AgIn2S3I in Cm, monoclinic by r2SCAN+rVV10 => magnetization M 0.00 μB/atom
FeSi-type MnSi by r2SCAN => density ρ 5.83 g cm⁻³, E_compound − E_competing phases -16 meV atom⁻¹, cohesive energy 4.28 eV/atom, Fermi-level density of states 0.25 per eV per atom [measured: density = 5.826 g/cm³ (X-ray)]